Crystal	System	Method	Result
polar Pca2₁ ZrO2 with cation-site fractions of 6.25% Y and 6.25% Ta	(001) film with ε_xx = ε_yy = +2% in the film plane, one Zr28Y2Ta2O64 SQS supercell, homogeneous reversal via space group Pbcm, O atoms traversing the cation planes	HSE06 on r2SCAN+rVV10 geometries	calculated band gap (at the transition state) 4.96 eV
an isolated pair of neutral Al and P atoms	lowest electronic state found	scalar-relativistic r2SCAN	energy of the next electron configuration found above the lowest (1.8 Å apart) 0.06 eV; energy of the next electron configuration found above the lowest (2 Å apart) 0.56 eV